Simulation summary

| compound | space group | system | method | remark | result | observed |
|---|---|---|---|---|---|---|
| LaEr₂Al | P4/mmm, tetragonal | - | MACE-MPA-0 (machine-learned potential) | - | lowest ω_opt(Γ) (< 0 if imaginary) 60.23 cm^-1 | - |
| hexagonal InGaO₃ | - | - | r2SCAN+D4 | - | lowest ω_opt(Γ) (< 0 if imaginary) 87.27 cm^-1; ⟨ε_∞⟩ 4.071; long-wavelength index of refraction (isotropic average) 2.018; birefringence n_∥ − n_⊥ relative to the optic axis -0.016 | - |
| RbCd₂BO₃BrCl | R3, rhombohedral | - | hybrid DFT (HSE06) | - | lowest ω_opt(Γ) (< 0 if imaginary) 27.03 cm^-1 | - |
| GeBiTe₃ | R3̄, rhombohedral | under uniaxial strain of +4.5% in the [11̄00] direction | rVV10 | - | lowest ω_opt(Γ) (< 0 if imaginary) 28.97 cm^-1 | - |
| ordered Mg₀.₂₅Cd₀.₇₅S | R3m, rhombohedral | -1.5% biaxial strain parallel to (101̄0) | PET-OMAD-S (machine-learned potential) | - | lowest ω_opt(Γ) (< 0 if imaginary) 31.51 cm^-1 | - |
| Ca₂ZnIn₃ | Cm, monoclinic | - | DFT (PBEsol) | - | lowest ω_opt(Γ) (< 0 if imaginary) 60.85 cm^-1; EPC constant λ 0.414; mean free path of electrons at room temperature 7.169 nm | - |
| MoP2 | Fd-3m | - | PET-MAD-S 1.6 (machine-learned potential) | - | lowest ω_opt(Γ) (< 0 if imaginary) -65.17 cm^-1 | - |
| HfRu₂Si₂ | I4/mmm, tetragonal | - | SevenNet-0 (machine-learned potential) | - | lowest ω_opt(Γ) (< 0 if imaginary) 25.42 cm^-1 | - |
| Sb₄AlNAs₄ | I4̄, tetragonal | under uniaxial strain of +0.5% in the [110] direction | PET-OMAD-S (machine-learned potential) | doubtful: the cells may differ in a second way, such as a distortion that only some of them made, so their differences needn't come from the stated change | lowest ω_opt(Γ) (< 0 if imaginary) 52.37 cm^-1 | - |
| half-Heusler LuPdBi | F4̄3m, cubic | - | DFT (PBEsol) | - | lowest ω_opt(Γ) (< 0 if imaginary) 117.2 cm^-1 | - |
| KIn₂Cu₃P₂ | R3̄m, rhombohedral | - | PET-OMAD-S (machine-learned potential) | - | lowest ω_opt(Γ) (< 0 if imaginary) 40.90 cm^-1 | - |
| PbMnF6 | R-3 | on the lattice of PbReF6 | DFT (PBEsol) | - | lowest ω_opt(Γ) (< 0 if imaginary) 46.69 cm^-1 | - |
| ordered Cs₀.₅Rb₀.₅YSe₂ | P6̄m2, hexagonal | - | PET-OMAD-S (machine-learned potential) | - | lowest ω_opt(Γ) (< 0 if imaginary) 36.22 cm^-1; orientation-averaged phonon thermal conductivity at room temperature 2.554 W/m-K; in-plane (⊥ c) lattice thermal conductivity at room temperature 3.126 W/m-K; c-axis lattice thermal conductivity at room temperature 1.408 W/m-K; directionally averaged lattice thermal conductivity at room temperature without isotope scattering 2.571 W/m-K | - |
| Hf₃Co | P4/mmm, tetragonal | - | hybrid DFT (HSE06) | - | lowest ω_opt(Γ) (< 0 if imaginary) 74.41 cm^-1 | - |
| VMn₃Ge₂C₂ | P3m1, trigonal | - | DFT (r2SCAN) | - | lowest ω_opt(Γ) (< 0 if imaginary) 105.5 cm^-1 | - |
| FeAu3 | Pmmn | - | DFT (r2SCAN) | - | lowest ω_opt(Γ) (< 0 if imaginary) 36.13 cm^-1 | - |
| Cs2CaCd2Te4 | C2/m | - | DFT (PBEsol) | - | lowest ω_opt(Γ) (< 0 if imaginary) 39.33 cm^-1; ⟨ε_∞⟩ 6.212; long-wavelength index of refraction (isotropic average) 2.492 | - |
| AlP | P4₂/mnm, tetragonal | -1.5% biaxial strain parallel to (100) | DFT (r2SCAN) | - | lowest ω_opt(Γ) (< 0 if imaginary) 51.75 cm^-1; ⟨ε_∞⟩ 7.131; long-wavelength index of refraction (isotropic average) 2.670 | unstrained AlP (F-43m): electronic permittivity 7.56; unstrained AlP (zincblende, F-43m): refractive index 3 (300 K) |
| Ba2NBr | R-3m | - | DFT (PBEsol) | - | lowest ω_opt(Γ) (< 0 if imaginary) 58.07 cm^-1 | - |
| L21 TaFe₂Ga | - | - | DFT (PBEsol) | - | lowest ω_opt(Γ) (< 0 if imaginary) 194.3 cm^-1 | - |
| CsNbO3 | R3m | - | DFT (PBEsol) | - | lowest ω_opt(Γ) (< 0 if imaginary) 152.6 cm^-1; ⟨ε_∞⟩ 4.954; long-wavelength index of refraction (isotropic average) 2.226; birefringence n_∥ − n_⊥ relative to the optic axis -0.190 | - |
| ScSbNi2O6 | R3 | -1% biaxial strain in the (11-20) plane | DFT (PBEsol) | not the ground state | lowest ω_opt(Γ) (< 0 if imaginary) 167.6 cm^-1 | - |
| Li₂HgSiSSe₃ | Cm, monoclinic | - | hybrid DFT (HSE06) | - | lowest ω_opt(Γ) (< 0 if imaginary) 44.13 cm^-1 | - |
| YPd3Al2 | P6/mmm | - | PET-OMat-S (machine-learned potential) | - | lowest ω_opt(Γ) (< 0 if imaginary) -62.66 cm^-1 | - |
| LaSc₂Cu | P4mm, tetragonal | fixed LaY₂Cu cell | HSE12s | - | lowest ω_opt(Γ) (< 0 if imaginary) 58.75 cm^-1 | - |
| ordered In₀.₅Ga₀.₅O | P3m1, trigonal | - | r2SCAN+D3(BJ) | - | lowest ω_opt(Γ) (< 0 if imaginary) 47.01 cm^-1 | - |
| VInAsF6 | P3 | on the lattice of VInSbF6 | MACE-MPA-0 (machine-learned potential) | - | lowest ω_opt(Γ) (< 0 if imaginary) 45.72 cm^-1 | - |
| SiH₃I | Pmn2₁, orthorhombic | 1.5 GPa | r2SCAN+D3(BJ) | - | lowest ω_opt(Γ) (< 0 if imaginary) 47.15 cm^-1 | - |
| ScInS2 | P63/mmc | -4.5% biaxial strain in the (0001) plane, other dimensions held | DFT (PBEsol) | - | lowest ω_opt(Γ) (< 0 if imaginary) 41.86 cm^-1 | - |
| LiCd₂AlS₄ | I4̄2m, tetragonal | - | DFT (r2SCAN) | - | lowest ω_opt(Γ) (< 0 if imaginary) 67.70 cm^-1; ⟨ε_∞⟩ 4.668; long-wavelength index of refraction (isotropic average) 2.161; birefringence n_∥ − n_⊥ relative to the optic axis 0.019 | - |
| SiO₂ | C2, monoclinic | - | HISS | - | lowest ω_opt(Γ) (< 0 if imaginary) 28.65 cm^-1 | - |
| NiAg₇ | Fm3̄m, cubic | - | EAM (force field) | - | lowest ω_opt(Γ) (< 0 if imaginary) 58.17 cm^-1 | - |